Simulation summary

crystal  symmetry  method  result
RuGdO$_4$  No. 15  r2SCAN meta-GGA  minimum ruthenium–oxygen bond distance d$_{min}$ 1.85 angstrom; minimum gadolinium–oxygen bond distance d$_{min}$ 2.27 angstrom
La$_4$As$_3$F  No. 65  r2SCAN+rVV10  minimum lanthanum–fluorine bond distance d$_{min}$ 2.95 angstrom; minimum lanthanum–arsenic bond distance d$_{min}$ 2.99 angstrom
Pt$_9$NbY$_2$  No. 123  r2SCAN meta-GGA  minimum niobium–platinum bond distance d$_{min}$ 2.76 angstrom; shortest Pt–Pt distance 2.76 angstrom; minimum yttrium–platinum bond distance d$_{min}$ 2.87 angstrom
MgBeGeO4  I-4  r2SCAN meta-GGA  minimum beryllium–oxygen bond distance d$_{min}$ 1.62 angstrom; minimum germanium–oxygen bond distance d$_{min}$ 1.76 angstrom; minimum magnesium–oxygen bond distance d$_{min}$ 2.00 angstrom
Zn$_2$Ni$_9$Hf  No. 123  r2SCAN meta-GGA  shortest Ni–Ni distance 2.48 angstrom; minimum nickel–zinc bond distance d$_{min}$ 2.48 angstrom; minimum hafnium–nickel bond distance d$_{min}$ 2.56 angstrom
Al$_2$InBa$_3$O$_8$  No. 12  r2SCAN meta-GGA  minimum aluminum–oxygen bond distance d$_{min}$ 1.75 angstrom; minimum indium–oxygen bond distance d$_{min}$ 2.15 angstrom; minimum barium–oxygen bond distance d$_{min}$ 2.55 angstrom
Sr8Cu4Mn6O15S4  C2/m  r2SCAN meta-GGA  minimum manganese–oxygen bond distance d$_{min}$ 1.87 angstrom; minimum copper–sulfur bond distance d$_{min}$ 2.39 angstrom; minimum strontium–oxygen bond distance d$_{min}$ 2.47 angstrom
C$_{10}$H$_{12}$CoN$_2$O$_6$S  No. 15  r2SCAN+rVV10  minimum hydrogen–oxygen bond distance d$_{min}$ 0.98 angstrom; minimum hydrogen–carbon bond distance d$_{min}$ 1.08 angstrom; minimum nitrogen–carbon bond distance d$_{min}$ 1.34 angstrom; minimum oxygen–sulfur bond distance d$_{min}$ 1.48 angstrom; minimum nitrogen–cobalt bond distance d$_{min}$ 2.07 angstrom
AlPdNi$_6$  No. 123  r2SCAN meta-GGA  minimum nickel–aluminum bond distance d$_{min}$ 2.48 angstrom; shortest Ni–Ni distance 2.48 angstrom; minimum nickel–palladium bond distance d$_{min}$ 2.53 angstrom
Cu3Rh3S8  R-3m  r2SCAN meta-GGA  minimum copper–sulfur bond distance d$_{min}$ 2.26 angstrom; minimum rhodium–sulfur bond distance d$_{min}$ 2.36 angstrom
HfSiTe  No. 129  r2SCAN+rVV10  shortest Si–Si distance 2.58 angstrom; minimum hafnium–silicon bond distance d$_{min}$ 2.77 angstrom; minimum hafnium–tellurium bond distance d$_{min}$ 2.92 angstrom
Ba5GaRh2O11  Pnma  r2SCAN meta-GGA  minimum gallium–oxygen bond distance d$_{min}$ 1.80 angstrom; minimum rhodium–oxygen bond distance d$_{min}$ 1.91 angstrom; minimum barium–oxygen bond distance d$_{min}$ 2.48 angstrom
C$_4$H$_4$O$_3$N$_2$  No. 2  r2SCAN+rVV10  minimum hydrogen–oxygen bond distance d$_{min}$ 0.98 angstrom; minimum hydrogen–nitrogen bond distance d$_{min}$ 1.03 angstrom; minimum carbon–hydrogen bond distance d$_{min}$ 1.08 angstrom; minimum carbon–oxygen bond distance d$_{min}$ 1.24 angstrom
AsPO$_4$  No. 11  r2SCAN+rVV10  minimum phosphorus–oxygen bond distance d$_{min}$ 1.51 angstrom; minimum arsenic–oxygen bond distance d$_{min}$ 1.80 angstrom
ordered Mg$_{0.5}$Hg$_{0.5}$S  No. 33  r2SCAN meta-GGA  minimum magnesium–sulfur bond distance d$_{min}$ 2.44 angstrom; minimum mercury–sulfur bond distance d$_{min}$ 2.57 angstrom
SnGa$_2$Mg$_2$  No. 127  r2SCAN meta-GGA  shortest Ga–Ga distance 2.63 angstrom; minimum magnesium–gallium bond distance d$_{min}$ 2.79 angstrom; shortest Sn–Sn distance 3.20 angstrom